Simulation summary

NiPd(NH3)4(C2O4)2·4H2O (space group I222) by r²SCAN+U+rVV10 shifted to the HSE06 gap -> E_onset (direct absorption, α = 1/μm) 5.51 eV, calculated absorption edge offset above Eg 0.56 eV, E_onset (direct absorption, α = 10/μm) 5.99 eV, α_direct at λ = 589 nm 0.00 per μm, ideal solar conversion efficiency of a 0.5 micron thick PV cell without phonon-assisted absorption 0.0 %
CdI2-type MnI2 by r²SCAN+U+rVV10 -> net spin moment 0.00 μB per atom
B1 Rh3 Sb1 (space group P-1) by r²SCAN -> B–B nearest-neighbor distance 1.81 Å, shortest Rh–B bond length 2.08 Å, shortest Rh–Sb bond length 2.55 Å
C8H14N4O4 (space group P-1) by r²SCAN+rVV10 -> electron effective mass in a direction tilted 4 degrees from the c axis 2.4 m_0, electron effective mass at 9° from the a axis 6.7 m_0, electron effective mass perpendicular to the ac plane 44 m_0
La4RhCu (space group P21/m) by r²SCAN -> mean atomic volume 29.8 Å3/atom
Ag2 Br8 Mn3 (space group R-3m) by r²SCAN+U+rVV10 -> energy above hull (E_hull) 34 meV per atom, calculated density 4.86 g/cm3
hexagonal YbCu5 by r²SCAN -> 400–700 nm absorption cross section per volume of a sphere in water in the small-particle limit 25 μm²/μm³, 700–1350 nm absorption cross section per volume of a sphere in water in the small-particle limit 2.8 μm²/μm³
Zr2Ga (space group P63/mmc) by r²SCAN -> electronic DOS at the Fermi energy 0.94 per eV per atom
Co1 Ge1 Ta1 (space group Pnma) by r²SCAN -> absolute value of the nuclear quadrupole coupling constant of cobalt 20.1 MHz, highest-frequency Co NQR line 4.26 MHz, germanium electric field gradient (Vzz) 2.91 ×10²¹ V/m², asymmetry parameter η of the Ge EFG tensor 0.59, absolute value of the nuclear quadrupole coupling constant of germanium 13.8 MHz, highest-frequency Ge NQR line 2.24 MHz
Pd2 Pt1 Rh1 (space group P63/mmc) by r²SCAN -> 400–700 nm absorption cross section per volume of a sphere in water in the small-particle limit 11 μm²/μm³, 700–1350 nm absorption cross section per volume of a sphere in water in the small-particle limit 1.9 μm²/μm³
Li2 Se4 Sn1 U1 (space group P2/m) by r²SCAN -> formation energy from the elements -1.22 eV atom⁻¹
ScMnPt2 (space group Pmmm) by r²SCAN -> largest spin magnetic moment in an atom-centered sphere 4.18 μB